DFT results

We ran the study of adsorption in HSE06 (starting from r2SCAN+rVV10's structures) on a thiospinel CuIr2S4(100) slab in Fd-3m, no. 227 and found that its hybrid-DFT (HSE06) adsorption energy for *H is -1.11 eV.

When the (110) surface of W3Al in P4/mmm is calculated with the study of adsorption in HSE06 (starting from r2SCAN's structures), the hybrid-DFT (HSE06) adsorption energy for *H is -1.03 eV.

We ran the study of adsorption in HSE06 (starting from r2SCAN's structures) on the (001) surface of Ba2CrS4 in Pnma (slab: large) and found that its hybrid-DFT (HSE06) adsorption energy for *H is -0.12 eV.

When a Sc2BC2(110) slab in I4/mmm, no. 139 is calculated with the study of adsorption in HSE06 (starting from r2SCAN's structures), the hybrid-DFT (HSE06) adsorption energy for *H is -0.69 eV, the CO adsorption energy (HSE06) is -1.32 eV and the HSE06 adsorption energy difference E_ads(H) − E_ads(CO) is 0.64 eV.

We ran the study of adsorption in HSE06 (starting from r2SCAN+rVV10's structures) on a PdSe2O5(100) slab in C2/c, no. 15 and found that its hybrid-DFT (HSE06) adsorption energy for *H is 0.43 eV.

When a zinc thioindate(100) slab in I-4, no. 82 is calculated with the study of adsorption in HSE06 (starting from r2SCAN+rVV10's structures), the hybrid-DFT (HSE06) adsorption energy for *H is 0.09 eV.

We ran the study of adsorption in HSE06 (starting from r2SCAN's structures) on the (001) facet of Ni6B5 (nickel boride) in C2/c, no. 15 and found that its hybrid-DFT (HSE06) adsorption energy for *H is -0.50 eV, its CO adsorption energy (HSE06) is -1.38 eV and its HSE06 adsorption energy difference E_ads(H) − E_ads(CO) is 0.88 eV.

We ran the study of adsorption in HSE06 (starting from r2SCAN's structures) on the (021) facet of W3ReSi8 (tungsten rhenium silicide) in Cmmm, no. 65 and found that its hybrid-DFT (HSE06) adsorption energy for *H is -0.68 eV, its hybrid-DFT (HSE06) adsorption energy for *Cl is -0.96 eV and its HSE06 adsorption energy of H relative to that of Cl is 0.28 eV.